Crystal; Space group; Case; Functional; Remark; Calculated electronic band gap [eV]
MoNb2N3; Immm, no. 71; -; GGA-PBEsol; -; 0.00
Au3AgO8; Amm2, no. 38; lattice fixed to that of AgCu3O8; revPBE+D3(BJ); -; 0.00
AlBP2; P3m1, no. 156; -; GGA-PBEsol; -; 0.28
In2AgLiTe4; I-4, no. 82; -; GGA-PBEsol; -; 0.81
AlGa3N3P; P3m1, no. 156; -; SCAN; -; 0.00
GaIn2ScO6; R3, no. 146; -; HSE; -; 3.74
Na2TaBiO6; Fm-3m; at 12 GPa; LDA; -; 1.80
Co2CaO4; Cmcm, no. 63; -; GGA-PBE; doubtful: so small a gap may close between the k-points; 0.08